Simulation summary

According to r2SCAN+rVV10//rev-vdW-DF2, the splitting of surface-bound BOC(CH3)(CHC(CH3)(O)) into surface-bound acac and one B adatom on the (10-11) face of Ru (acac: acetylacetonate) (remark: not checked against measurements) has a ΔrE for separately adsorbed species of -0.27 eV.
According to optB88-vdW//rev-vdW-DF2, the reaction MoOF4* + AlH2* → MoOF3* + AlH2F* on Mo(110) (remark: this method puts whole depositions too far uphill) has a ΔrE for separately adsorbed species of -1.38 eV.
According to ωB97M-V//r2SCAN+rVV10, the reaction OH* + BuNH2 → C4H10N* + H2O (BuNH2 = butylamine) on non-crystalline SiO2 with 4.1 surface OH groups per square nanometer (A = 1.45 nm² per cell) (remark: not checked against measurements; one patch of a glass that a learned potential made; the gaseous product is hardly bound there; the slab has a lower form) has a reaction energy from the separated reactants to the adsorbed products of 0.19 eV.